Compound	Symmetry	Theory	Density of states N(E) averaged over approximately EF ± 0.2 eV [states/eV per atom]	Spin polarization near the Fermi level [%]	Maximum spin magnetic moment on a single atom [μ_B]
tetragonal RuCaSr2O6	I4/m	mBEEF	0.278	99.98	1.388